Computed values

1. (H3O)YF4 in Cc: PBE ΔH<sub>f</sub> -2.5 eV/atom
2. C2 Li6 O7 in #71: r2SCAN cell volume per atom 10 Å³ per atom
3. Ag1 Na1 S1 in #70: PBE mass density 3.77 g/cc, cohesive energy of the solid 2.87 eV/atom
4. Br2 Cl2 Cr1 Cs2 in #64: PBE ΔH<sub>f</sub> -1.5 eV/atom
5. Mn1 P2 Sr1 in #11: r2SCAN cell volume per atom 21 Å³ per atom
6. La2LuAlO6 in C2/m: r2SCAN net spin moment 0.0 Bohr magnetons per atom
7. O4 Re1 V1 in #109: r2SCAN+U ΔH<sub>f</sub> -2.1 eV/atom
8. Fe2 K5 P4 in #23: a learned potential, which relaxed it where DFT didn't average atomic volume at the MLIP-relaxed geometry 27.44 Å³ per atom, formation energy E<sub>f</sub> from a purely MLIP-based relaxation -0.302 eV/atom, ML-predicted energy above hull at the ML-relaxed geometry 118 meV/atom
9. Cs2 Pt3 S4 in #69: HSEsol net spin moment 0.0 Bohr magnetons per atom
10. Co2 I7 Ti1 in #12: r2SCAN+U+rVV10 net spin moment 0.0 Bohr magnetons per atom
11. F6 Na1 Tl1 Zn2 in #123: r2SCAN+rVV10 net spin moment 0.0 Bohr magnetons per atom
12. Co2 Mn2 O13 W3 in #35: PBE site magnetic moment (max.) 3.83 Bohr magnetons, J<sub>s</sub> 0.08 T, energetic preference for ferromagnetism over the lowest-lying alternative ordering -32 meV per magnetic atom